Simulation summary

ordered InP0.6Sb0.4 [Imm2] by PET-OMAD-S (machine-learned potential) (remark: without LO-TO splitting) => highest phonon wavenumber at q = 0 (without LO–TO splitting) 323 cm⁻¹
ordered Zr0.5Ti0.5S [P4mm] by PET-OMat-S (machine-learned potential) (remark: without LO-TO splitting) => highest phonon wavenumber at q = 0 (without LO–TO splitting) 336 cm⁻¹
ordered Pd2Ge0.5Si0.5 [C2/m] by PET-OMAD-S (machine-learned potential) (remark: doubtful; without LO-TO splitting) => highest phonon wavenumber at q = 0 (without LO–TO splitting) 342 cm⁻¹
Al1 In2 P2 Sb1 [Imm2] by DFT-PBEsol (remark: without LO-TO splitting) => highest phonon wavenumber at q = 0 (without LO–TO splitting) 367 cm⁻¹
SrAg2AlSb [I4mm] by PET-OMat-S (machine-learned potential) (remark: without LO-TO splitting) => highest phonon wavenumber at q = 0 (without LO–TO splitting) 270 cm⁻¹
ordered GaP0.2As0.4Sb0.4 [R3m] by DFT-PBEsol (remark: without LO-TO splitting) => highest phonon wavenumber at q = 0 (without LO–TO splitting) 342 cm⁻¹
ordered ScTa0.5Nb0.5N2 [P-6m2] by PET-OMat-S (machine-learned potential) (remark: without LO-TO splitting) => highest phonon wavenumber at q = 0 (without LO–TO splitting) 691 cm⁻¹
C1 In2 S1 [R3m] by PET-OMAD-S (machine-learned potential) (remark: without LO-TO splitting) => highest phonon wavenumber at q = 0 (without LO–TO splitting) 524 cm⁻¹
ordered W0.5Mo0.5Si2 [Cmmm] by SevenNet-0 (machine-learned potential) (remark: without LO-TO splitting) => highest phonon wavenumber at q = 0 (without LO–TO splitting) 362 cm⁻¹
Co-Ni-Al compound CoNiAl2 [Pmma] by MEAM (force field) (remark: without LO-TO splitting) => highest phonon wavenumber at q = 0 (without LO–TO splitting) 413 cm⁻¹
cadmium mercury zinc telluride (CdHgZnTe3) [Imm2] by Stillinger-Weber (force field) (remark: without LO-TO splitting) => highest phonon wavenumber at q = 0 (without LO–TO splitting) 258 cm⁻¹
Ag-Cu-Sn compound Ag2CuSn [P21/m] by PET-MAD-S 1.6 (machine-learned potential) (remark: without LO-TO splitting) => highest phonon wavenumber at q = 0 (without LO–TO splitting) 167 cm⁻¹
niobium tungsten silicide (NbWSi4) [C2/m] by PET-MAD-S 1.6 (machine-learned potential) (remark: without LO-TO splitting) => highest phonon wavenumber at q = 0 (without LO–TO splitting) 388 cm⁻¹
In2GaPAs2 [P3m1] by DFT-PBE (remark: without LO-TO splitting) => highest phonon wavenumber at q = 0 (without LO–TO splitting) 301 cm⁻¹
Ga3 H2 P3 [R3m] by PBE+D3(BJ) (remark: without LO-TO splitting) => highest phonon wavenumber at q = 0 (without LO–TO splitting) 2363 cm⁻¹
Cl1 I1 Ni1 [R3m] by DFT (LDA) (remark: without LO-TO splitting) => highest phonon wavenumber at q = 0 (without LO–TO splitting) 231 cm⁻¹